{"formula": "Ac2MgSiO6", "sg": "Fm-3m, No. 225", "xc": "DFT-r2SCAN", "G-modulus [GPa]": 121, "E-modulus [GPa]": 299}
{"formula": "Tl4Hf5O12", "sg": "P-3, No. 147", "xc": "r²SCAN+rVV10", "G-modulus [GPa]": 30, "E-modulus [GPa]": 79}
{"formula": "Ti2NbBC2O", "sg": "P-3m1, No. 164", "xc": "DFT-r2SCAN", "G-modulus [GPa]": 100, "E-modulus [GPa]": 239}
{"formula": "Li3Ta5V3Fe3Co5Si8", "sg": "R3m, No. 160", "xc": "DFT-r2SCAN", "G-modulus [GPa]": 122, "E-modulus [GPa]": 304}
{"formula": "Cs3KSn4P4", "sg": "P6_3mc, No. 186", "xc": "DFT-r2SCAN", "G-modulus [GPa]": 18, "E-modulus [GPa]": 46}
{"formula": "Li6Ca2Ir6As7", "sg": "P-6", "xc": "r²SCAN+rVV10", "G-modulus [GPa]": 52, "E-modulus [GPa]": 135}
{"formula": "Zn2AlVN4", "sg": "Pc, No. 7", "xc": "DFT-r2SCAN", "G-modulus [GPa]": 82, "E-modulus [GPa]": 213}
{"formula": "Hf4TaN4H", "sg": "I4/m, No. 87", "xc": "DFT-PBEsol", "G-modulus [GPa]": 161, "E-modulus [GPa]": 403}